First-principles data

GaAgBa<sub>2</sub> [R3m]
functional: WC
calculated band gap E<sub>g</sub>: 0.00 eV

BaMgPd2Cd2 [P-3m1]
functional: AM05
calculated band gap E<sub>g</sub>: 0.00 eV

Ba2LiAuAs2 [P-6m2], +1% biaxial strain in the (10-10) plane
functional: LDA
calculated band gap E<sub>g</sub>: 0.00 eV

PdAg<sub>2</sub>S<sub>2</sub> [Cmc2<sub>1</sub>], using the Na<sub>2</sub>PdS<sub>2</sub> cell parameters
functional: HSE
calculated band gap E<sub>g</sub>: 0.93 eV

Fe7Ni [R-3m]
functional: EAM (force field)
Hill-averaged shear modulus G<sub>H</sub>: 72.88 GPa
Hill-averaged Young's modulus: 190.5 GPa
elastic constant C<sub>11</sub>: 291.3 GPa
elastic constant C<sub>12</sub>: 114.5 GPa
elastic constant C<sub>13</sub>: 88.07 GPa
elastic constant C<sub>33</sub>: 317.4 GPa

CuTaHf<sub>2</sub> [P4/mmm]
functional: r²SCAN
DOS within ~0.2 eV of E<sub>F</sub>: 0.938 states/eV per atom
avg. Fermi velocity v<sub>F</sub>: 3.326 10⁵ m/s
unscreened plasma energy averaged over polarisation directions: 4.492 eV
ω<sub>p</sub> (basal plane): 5.007 eV
Drude ħω_p (c-axis component): 3.224 eV
(ρλ)_avg over directions: 10.37 10⁻¹⁶ Ω m²

PGaO2S [P4mm]
functional: HSE06+D3
calculated smallest direct gap: 2.322 eV

HgTl<sub>2</sub>SiSe<sub>4</sub> [I-42m], under +1.2% shear between [110] and [001]
functional: r²SCAN
energy relative to the unstrained structure: 0.101 meV per atom
shear stress τ: 0.100 GPa

AuRhRu<sub>2</sub>Ba<sub>2</sub>B<sub>4</sub> [C222]
functional: r²SCAN
DOS within ~0.2 eV of E<sub>F</sub>: 0.187 states/eV per atom

C49-TiSi<sub>2</sub>
functional: LDA
DOS within ~0.2 eV of E<sub>F</sub>: 0.255 states/eV per atom

HgCdS<sub>2</sub> [I-42d]
functional: RS-DDH
calculated band gap E<sub>g</sub>: 1.15 eV

LuMgNS [P4/mmm]
functional: WC
directionally averaged hole effective mass (harmonic mean): 0.296 m_0

Li<sub>4</sub>HF<sub>3</sub> [Pm-3m]
functional: r²SCAN
lowest q = 0 optical phonon frequency ν<sub>opt</sub> (minus sign if imaginary): 246.9 cm^-1
average high-frequency dielectric constant: 2.226
zero-frequency electronic refractive index (directional average): 1.492
optical anisotropy Δn (n<sub>e</sub> − n<sub>o</sub>): 0.000

In<sub>2</sub>MoNaF<sub>6</sub> [Fm-3m]
functional: HSE
magnetic moment per atom: 0.30 μB/atom

Ta<sub>3</sub>Li<sub>2</sub>NaO<sub>6</sub> [Cm]
functional: GGA-PBEsol
calculated band gap E<sub>g</sub>: 1.78 eV

Hg<sub>3</sub>MgSeTe<sub>3</sub> [R3m], biaxially strained by -0.8% in the (0001) plane
functional: r²SCAN
lowest q = 0 optical phonon frequency ν<sub>opt</sub> (minus sign if imaginary): 15.68 cm^-1